Ta₅Cr₄Ru (space group P4/mmm) by r2SCAN → minimum tantalum–chromium bond distance d_min 2.65 Å, minimum tantalum–ruthenium bond distance d_min 2.73 Å
Sr₄Te₃I₂ (space group C2/m) by r²SCAN+rVV10 → minimum strontium–tellurium bond distance d_min 3.23 Å, minimum strontium–iodine bond distance d_min 3.34 Å
Rb₂CoNp₃O₁₂ (space group R-3m) by r2SCAN → minimum cobalt–oxygen bond distance d_min 1.88 Å, minimum neptunium–oxygen bond distance d_min 1.92 Å, minimum rubidium–oxygen bond distance d_min 3.21 Å
NaCrHf₂F₁₁ (space group P-1) by r²SCAN+U → minimum hafnium–fluorine bond distance d_min 1.94 Å, minimum chromium–fluorine bond distance d_min 1.98 Å, minimum sodium–fluorine bond distance d_min 2.20 Å